crystal  case  functional  remark  result
Ta-doped Σ19 (116)[1-10] symmetric tilt grain boundary of bcc Mo  occupying Mo lattice sites, 1.63 solutes per nm²  r2SCAN + Landauer transport  this method missed its lab check on pure metals' clean boundaries; may not be converged  ΔRA relative to the clean boundary -0.033 fΩ m²; RA 0.817 fΩ m²; ⟨R⟩, average electron reflection probability 50.2 %; G/A (Landauer) 0.6143 ×10¹⁵ S/m²
interstitial S at the asymmetric 70° grain boundary (10 -6 -4 1)/(8 -6 -2 -9) in hcp Ru  site ranked 69 of 76 from the most stable by a learned potential, 0.99 solute atoms per nm²  r2SCAN + Landauer transport  this method missed its lab check on pure metals' clean boundaries  ΔRA relative to the clean boundary 0.133 fΩ m²; RA 0.892 fΩ m²; mean electron reflectance with the (10 -6 -4 1) grain as the incident side 55.8 %; mean electron reflectance with the (8 -6 -2 -9) grain as the incident side 61.1 %; G/A (Landauer) 0.6554 ×10¹⁵ S/m²